Simulation summary

Calculations on Ba2Pd4BiAs3 (I4mm) with PBEsol yield an average DOS within approximately ±0.4 eV of the Fermi level of 0.544 states/eV per atom and a mixing enthalpy with respect to P4/mmm BaPd2As2 and P4/mmm BaPd2Bi2 of 22.32 meV per atom.